Calculated properties

With PBEsol, we obtain for interstitial B at the coincidence interface of B20 CoSi(001) with O-terminated α-quartz SiO2(0001) (one solute atom per 1.54 nm², matched at 8:7 surface cells, rotated by 0°, SiO2 strained by 2.9% and 1.8%) (remark: the same calculation in r2SCAN missed its lab check; an idealized interface, with no sites tried inside the SiO2; the partner has distorted; the host has moments that may be an artifact; the interface was relaxed in a higher electronic state; the conductor would break within itself first; the fracture surfaces are metastable; the bare oxygen-rich face may have a lower form) a free-surface minus interface segregation energy per solute atom (Rice-Wang, negative = embrittling), with the solute on the CoSi fracture surface of 0.42 eV.